Calculated properties

Within DFT-r2SCAN, La2MgCo2 [Immm] is found to have a Mg quadrupolar coupling magnitude of 9.20 MHz, a max. NQR freq. (Mg) of 2.64 MHz, an EFG tensor eigenvalue V_zz for Co of 1.25 ×10²¹ V/m², a cobalt electric field gradient (EFG) asymmetry parameter of 0.40, a Co quadrupolar coupling magnitude of 12.7 MHz and a max. NQR freq. (Co) of 2.67 MHz.

Within DFT-r2SCAN, Nd2V2O4(SeO3)4·H2O [C2/c] is found to have a H quadrupolar coupling magnitude of 0.282 MHz and a max. NQR freq. (H) of 0.219 MHz.

La2Ir3ZnAs4 [P-4m2] was studied in DFT-r2SCAN, where its Zn quadrupolar coupling magnitude equals 4.36 MHz and its max. NQR freq. (Zn) equals 1.31 MHz.

Within DFT-r2SCAN, Cr2MnGa [Imm2] is found to have a Ga quadrupolar coupling magnitude of 7.74 MHz and a max. NQR freq. (Ga) of 4.11 MHz.

Ba2MgRh4Sn3 [P-4m2] was studied in DFT-r2SCAN, where its Mg quadrupolar coupling magnitude equals 3.62 MHz and its max. NQR freq. (Mg) equals 1.09 MHz.

Within r2SCAN+rVV10, C13H16ClN3O2S [P-1] is found to have a Cl quadrupolar coupling magnitude of 67.9 MHz and a max. NQR freq. (Cl) of 34.0 MHz.

Within DFT-r2SCAN, BiZrSi2O8 [I-4m2] is found to have a Zr quadrupolar coupling magnitude of 0.666 MHz and a max. NQR freq. (Zr) of 0.200 MHz.

Within DFT-r2SCAN, Sc2NiGe2 [P4/mbm] is found to have a Ni quadrupolar coupling magnitude of 24.4 MHz, a max. NQR freq. (Ni) of 12.2 MHz, an EFG tensor eigenvalue V_zz for Ge of -9.89 ×10²¹ V/m², a germanium electric field gradient (EFG) asymmetry parameter of 0.67, a Ge quadrupolar coupling magnitude of 46.9 MHz and a max. NQR freq. (Ge) of 7.52 MHz.

ZrPdAl5 [P4/mmm] was studied in DFT-r2SCAN, where its Pd quadrupolar coupling magnitude equals 39.4 MHz and its max. NQR freq. (Pd) equals 11.8 MHz.

Within DFT-r2SCAN, Sc2HfPd5 [Pbam] is found to have a Hf quadrupolar coupling magnitude of 1361 MHz and a max. NQR freq. (Hf) of 279 MHz.

clinopyroxene NaGe2VO6 was studied in r2SCAN+U, where its Ge quadrupolar coupling magnitude equals 33.1 MHz, its max. NQR freq. (Ge) equals 5.48 MHz, its EFG tensor eigenvalue V_zz for V equals -8.02 ×10²¹ V/m², its vanadium electric field gradient (EFG) asymmetry parameter equals 0.07, its V quadrupolar coupling magnitude equals 10.1 MHz and its max. NQR freq. (V) equals 2.16 MHz.

Within DFT-r2SCAN, BaNiGe [Pnma] is found to have a Ni quadrupolar coupling magnitude of 11.2 MHz, a max. NQR freq. (Ni) of 5.80 MHz, an EFG tensor eigenvalue V_zz for Ge of -10.1 ×10²¹ V/m², a germanium electric field gradient (EFG) asymmetry parameter of 0.95, a Ge quadrupolar coupling magnitude of 47.7 MHz and a max. NQR freq. (Ge) of 7.34 MHz.

Ra2MnWO6 [Fm-3m] was studied in r2SCAN+U, where its O quadrupolar coupling magnitude equals 1.75 MHz and its max. NQR freq. (O) equals 0.525 MHz.

Zr2CoH5 [P4/ncc] was studied in DFT-r2SCAN, where its Co quadrupolar coupling magnitude equals 0.897 MHz and its max. NQR freq. (Co) equals 0.192 MHz.

Within r2SCAN+U+rVV10, NaAgMnI4 [I-4] is found to have an I quadrupolar coupling magnitude of 313 MHz and a max. NQR freq. (I) of 83.5 MHz.

Within r2SCAN+U+rVV10, TlCdMnCl5 [C2/c] is found to have a Mn quadrupolar coupling magnitude of 15.1 MHz and a max. NQR freq. (Mn) of 4.10 MHz.